First-principles data

CaTiO3 perovskite (1 Mg_Ti + 1 O vacancy per 8 f.u.), most stable configuration found, fully relaxed, P1 symmetry, pseudocubic a ≤ b ≤ c | DFT (LDA) (remark: the same calculation in PBEsol on the r2SCAN+rVV10 structure missed its lab check) | optical dielectric constant along the a axis 5.64 | ε_∞ along b 5.68 | cc component of the high-frequency dielectric tensor ε_∞ 5.65
rutile TiO2, (110) film clamped to the lattice of IrO2, space group Cmm2, the ideal rutile cell's axes a ≤ b | DFT-PBEsol (remark: the same calculation in PBEsol on the r2SCAN+rVV10 structure missed its lab check) | optical dielectric constant along the a axis 7.24 | ε_∞ along b 7.24 | cc component of the high-frequency dielectric tensor ε_∞ 7.19